DFT results

Formula  Symmetry  Case  Functional  Result
Sr2BN2Cl  No. 62  -  DFT-r2SCAN  magnetic moment 0.00 μB/atom
Rh2IrS4  No. 12  (20-1) face  the study of adsorption in HSE06 (starting from r²SCAN+rVV10's structures)  adsorption energy of H by HSE06 0.08 eV; adsorption energy of S by HSE06 0.94 eV; adsorption energy of H less that of S by HSE06 -0.86 eV
K6W2O9  No. 225  -  DFT-r2SCAN  bulk modulus 18 GPa
BeGe2B2O8  No. 142  (101) face  DFT-r2SCAN  surface energy 1.15 J/m2